{"formula": "FeIn3Ti2O10", "sg": "P21", "xc": "HSE06, on the structure from r²SCAN+U, of the electrons alone, at long wavelengths", "birefringence": 0.142, "refractive index": 2.244}
{"formula": "Ga2AlTe3", "sg": "C2/m", "xc": "evGW0 from r²SCAN", "least direct gap by evGW0 [eV]": 2.54}
{"formula": "In2SnO5", "sg": "I41/amd", "xc": "DFT-r2SCAN", "lattice thermal conductivity in its best direction at 300 K by the Boltzmann equation in r2SCAN [W/(m K)]": 3.09}
{"formula": "Cu3Ga3Te4Se2", "sg": "C2", "xc": "Boltzmann equation in r²SCAN+rVV10", "ratio of the best direction's lattice thermal conductivity to the worst's at 300 K by the Boltzmann equation in r2SCAN": 1.04, "lattice thermal conductivity in its worst direction at 300 K by the Boltzmann equation in r2SCAN [W/(m K)]": 7.30, "mean width of the phonons, as a share of their frequency, at 300 K by the Boltzmann equation in r2SCAN [%]": 1.57, "mean lattice thermal conductivity at 300 K by the Boltzmann equation in r2SCAN [W/(m K)]": 7.48}
{"formula": "Ga2GeS", "sg": "I-42d", "xc": "DFT-r2SCAN", "lattice thermal conductivity in its best direction at 300 K by the Boltzmann equation in r2SCAN [W/(m K)]": 9.36, "rise in the lattice thermal conductivity in r2SCAN at 300 K with one isotope of each element [%]": 1.76}
{"formula": "Er4O4S3", "sg": "Amm2", "xc": "DFT-r2SCAN", "remark": "4f moments left out", "net moment [μB/atom]": 0.0}
{"formula": "SiTeS", "sg": "P21/c", "xc": "DFT-PBEsol", "volume [Å³/atom]": 29}
{"formula": "CuNbO3F", "sg": "P-1", "xc": "DFT-HSE06", "free path beyond which half of the heat is carried at 300 K by the Boltzmann equation in HSE06 [nm]": 32.5, "share of the heat-carrying phonons' scattering that is by four-phonon collisions at 300 K by the Boltzmann equation in HSE06 [%]": 9.0}
{"formula": "SmCuSb2", "sg": "P4/nmm", "xc": "DFT-r2SCAN", "volume [Å³/atom]": 24}
{"formula": "LaBiO2I2", "sg": "P4mm", "xc": "r²SCAN+D4", "energy of formation [eV/atom]": -2.1}
{"formula": "MgNi5As2", "sg": "Immm", "xc": "the RPA on formation and cohesion (on r²SCAN's orbitals)", "remark": "from grey As", "formation energy by the RPA [eV per atom]": -0.25}
{"formula": "YAl3N4", "sg": "Cm", "xc": "DFT-r2SCAN", "density [g/cm³]": 3.84, "energy above competing phases [meV/atom]": 279, "cohesive energy [eV/atom]": 5.70}
{"formula": "Li3Sc2", "sg": "I4/mmm", "xc": "DFT-r2SCAN", "energy of formation [eV/atom]": 0.2}
{"formula": "TiNb5C6", "sg": "C2/m", "xc": "DFT-r2SCAN", "shear modulus [GPa]": 214, "Young's modulus [GPa]": 519}
{"formula": "Fe6CoGe", "sg": "R-3m", "xc": "DFT-r2SCAN", "bulk modulus [GPa]": 169}
{"formula": "Cu7Ag", "sg": "Fm-3m", "xc": "DFT-r2SCAN", "energy of formation [eV/atom]": 0.1}